First-principles data

Formula; Space group; Theory; Result
Sr2CuAu6Al; C2/m; DFT (r2SCAN); "mean Sr Bader volume 19.8 Å³; mean Cu Bader volume 14.4 Å³; mean Au Bader volume 27.7 Å³; mean Al Bader volume 7.2 Å³"
Zr2Rh3Cu; P-3m1; DFT (r2SCAN); "mean Zr Bader volume 12.4 Å³; mean Rh Bader volume 19.1 Å³; mean Cu Bader volume 13.2 Å³"